First-principles data

Q: What does r²SCAN give for cubic InAs in F-43m, cubic (in compression along [110], other stresses relaxed) (remark: past the first instability in r2SCAN)?
A: The lateral strain ε_lat parallel to [001] at 14% axial shortening is 6.8 %, the lateral strain ε_lat parallel to [001] at 16% axial shortening is 7.9 %, the lateral strain ε_lat parallel to [001] at 18% axial shortening is 9.0 %, the lateral strain ε_lat parallel to [001] at 19% axial shortening is 9.6 % and the lateral strain ε_lat parallel to [001] at 20% axial shortening is 9.0 %.

Task: estimate the r²SCAN result for tetragonal Sn in I4_1/amd, tetragonal (white-tin-type structure, in tension along [100], other stresses relaxed) (remark: past the peak, where the crystal may have given way).
Answer: lateral strain normal to both the tensile axis and [010] at 5% elongation 1.5 %

Q: What does r²SCAN give for an ordered alloy formed by replacing 1 out of every 16 Mo atoms with Hf in Mo in Im-3m, cubic (neutral Mo15Hf cell of symmetry Pm-3m, in tension along [100], other stresses relaxed)?
A: The lateral strain normal to both the tensile axis and [010] at 13.4% elongation is -3.5 %, the lateral strain normal to both the tensile axis and [010] at 15% elongation is -4.1 % and the lateral strain normal to both the tensile axis and [010] at 17.5% elongation is -4.9 %.

Q: What does r²SCAN give for an ordered alloy formed by replacing 1 out of every 16 W atoms with Li in W in Im-3m, cubic (neutral W15Li cell of symmetry Pm-3m, in tension along [100], other stresses relaxed)?
A: The lateral strain normal to both the tensile axis and [010] at 15% elongation is -4.5 % and the lateral strain normal to both the tensile axis and [010] at 17.5% elongation is -5.5 %.

Q: What does r²SCAN give for NbAl3 in I4/mmm (D022 structure, under a constant hydrostatic pressure of 8 GPa, in tension along [001], other stresses relaxed, stress and strain counted from the hydrostatic state)?
A: The lateral strain in the [100] direction at 1% elongation is -0.2 %, the lateral strain in the [100] direction at 2.5% elongation is -0.4 %, the lateral strain in the [100] direction at 5% elongation is -0.7 %, the lateral strain in the [100] direction at 7.5% elongation is -0.9 %, the lateral strain in the [100] direction at 10% elongation is -1.1 % and the lateral strain in the [100] direction at 12.5% elongation is -1.3 %.

Q: What does r²SCAN give for cubic NbN in Fm-3m, cubic (in compression along [111], other stresses relaxed) (remark: in r2SCAN the structure is unstable, or nearly so, even before it's strained)?
A: The lateral strain ε_lat parallel to [1-10] at 12% axial shortening is 4.9 %, the lateral strain ε_lat parallel to [1-10] at 14% axial shortening is 5.9 %, the lateral strain ε_lat parallel to [1-10] at 16% axial shortening is 7.0 %, the lateral strain ε_lat parallel to [1-10] at 17.3% axial shortening is 7.8 %, the lateral strain ε_lat parallel to [1-10] at 18% axial shortening is 8.2 % and the lateral strain ε_lat parallel to [1-10] at 19% axial shortening is 8.8 %.

Task: estimate the r²SCAN result for an ordered alloy formed by replacing 1 out of every 8 In atoms with Si in InP in F-43m, cubic (neutral In7SiP8 cell of symmetry F-43m, in tension along [111], other stresses relaxed).
Answer: lateral strain in the [1-10] direction at 1% elongation -0.3 %, lateral strain in the [1-10] direction at 2.5% elongation -0.8 %, lateral strain in the [1-10] direction at 5% elongation -1.4 %, lateral strain in the [1-10] direction at 7.5% elongation -1.9 %, lateral strain in the [1-10] direction at 10% elongation -2.4 % and lateral strain in the [1-10] direction at 12.5% elongation -2.6 %

Task: estimate the r²SCAN result for Ge3N4 in P63/m (β-Si3N4-type structure, in tension along [2-1-10], other stresses relaxed).
Answer: lateral strain normal to both the tensile axis and [0001] at 1% elongation -0.5 %, lateral strain normal to both the tensile axis and [0001] at 2.5% elongation -1.2 %, lateral strain normal to both the tensile axis and [0001] at 5% elongation -2.3 %, lateral strain normal to both the tensile axis and [0001] at 7.5% elongation -3.5 %, lateral strain normal to both the tensile axis and [0001] at 10% elongation -4.6 % and lateral strain normal to both the tensile axis and [0001] at 12.5% elongation -5.6 %

Task: estimate the r²SCAN result for cubic RhAl in Pm-3m, cubic (in tension along [111], other stresses relaxed).
Answer: lateral strain in the [1-10] direction at 1% elongation -0.3 %, lateral strain in the [1-10] direction at 2.5% elongation -0.6 %, lateral strain in the [1-10] direction at 5% elongation -1.3 %, lateral strain in the [1-10] direction at 7.5% elongation -1.9 %, lateral strain in the [1-10] direction at 10% elongation -2.5 % and lateral strain in the [1-10] direction at 12.5% elongation -3.1 %

Q: What does r²SCAN give for cubic NaCl in Fm-3m, cubic (in tension along [110], other stresses relaxed) (remark: past the first instability in r2SCAN)?
A: The lateral strain in the [001] direction at 28.7% elongation is -4.7 %, the lateral strain in the [001] direction at 30% elongation is -4.9 %, the lateral strain in the [001] direction at 32.5% elongation is -5.3 %, the lateral strain in the [001] direction at 35% elongation is -5.5 % and the lateral strain in the [001] direction at 37.5% elongation is -5.9 %.

Q: What does r²SCAN give for an ordered alloy formed by replacing 1 out of every 16 Ge atoms with Se in Ge in Fd-3m, cubic (neutral Ge15Se cell of symmetry F-43m, in tension along [111], other stresses relaxed)?
A: The lateral strain normal to both the tensile axis and [1-10] at 1% elongation is -0.3 %, the lateral strain normal to both the tensile axis and [1-10] at 2.5% elongation is -0.6 %, the lateral strain normal to both the tensile axis and [1-10] at 5% elongation is -1.1 %, the lateral strain normal to both the tensile axis and [1-10] at 7.5% elongation is -1.6 %, the lateral strain normal to both the tensile axis and [1-10] at 10% elongation is -1.9 % and the lateral strain normal to both the tensile axis and [1-10] at 12.5% elongation is -2.1 %.

Q: What does r²SCAN give for hexagonal NbSi2 in P6_222, hexagonal (C40 structure, in tension along [0001], other stresses relaxed)?
A: The lateral strain in the [2-1-10] direction at 1% elongation is -0.2 %, the lateral strain in the [2-1-10] direction at 2.5% elongation is -0.5 %, the lateral strain in the [2-1-10] direction at 5% elongation is -0.9 %, the lateral strain in the [2-1-10] direction at 7.5% elongation is -1.4 %, the lateral strain in the [2-1-10] direction at 10% elongation is -1.7 % and the lateral strain in the [2-1-10] direction at 12.5% elongation is -2.0 %.

Task: estimate the r²SCAN result for cubic CdTe in F-43m, cubic (in compression along [111], other stresses relaxed).
Answer: lateral strain ε_lat parallel to [1-10] at 0.8% axial shortening 0.2 %, lateral strain ε_lat parallel to [1-10] at 2% axial shortening 0.6 %, lateral strain ε_lat parallel to [1-10] at 4% axial shortening 1.2 %, lateral strain ε_lat parallel to [1-10] at 6% axial shortening 1.8 %, lateral strain ε_lat parallel to [1-10] at 8% axial shortening 2.4 % and lateral strain ε_lat parallel to [1-10] at 10% axial shortening 3.1 %

Task: estimate the r²SCAN result for cubic PtAl2 in Fm-3m, cubic (fluorite-type structure, in tension along [221], other stresses relaxed) (remark: past the first instability in r2SCAN).
Answer: lateral strain in the [1-10] direction at 12.5% elongation -1.6 %, lateral strain in the [1-10] direction at 15% elongation -1.4 %, lateral strain in the [1-10] direction at 17.5% elongation -1.2 %, lateral strain in the [1-10] direction at 18.8% elongation -1.2 %, lateral strain in the [1-10] direction at 20% elongation -1.1 % and lateral strain in the [1-10] direction at 22.5% elongation -1.3 %

Task: estimate the r²SCAN result for hexagonal Pd2Si in P-62m, hexagonal (Fe2P-type structure, in tension along [0001], other stresses relaxed) (remark: past the first instability in r2SCAN).
Answer: lateral strain in the [2-1-10] direction at 27.5% elongation -6.7 %, lateral strain in the [2-1-10] direction at 30% elongation -7.0 %, lateral strain in the [2-1-10] direction at 32.5% elongation -7.3 %, lateral strain in the [2-1-10] direction at 35% elongation -7.6 %, lateral strain in the [2-1-10] direction at 37.5% elongation -7.9 % and lateral strain in the [2-1-10] direction at 40% elongation -8.1 %

Q: What does r²SCAN give for cubic CoAl in Pm-3m, cubic (under a constant hydrostatic pressure of 4 GPa, in tension along [100], other stresses relaxed, stress and strain counted from the hydrostatic state) (remark: run without spin, though a magnetic state lies lower at the highest stress; past the first instability in r2SCAN)?
A: The lateral strain in the [010] direction at 57.5% elongation is -11.3 %, the lateral strain in the [010] direction at 60% elongation is -11.5 %, the lateral strain in the [010] direction at 62.5% elongation is -11.6 %, the lateral strain in the [010] direction at 65% elongation is -11.8 %, the lateral strain in the [010] direction at 67.5% elongation is -12.0 % and the lateral strain in the [010] direction at 70% elongation is -12.1 %.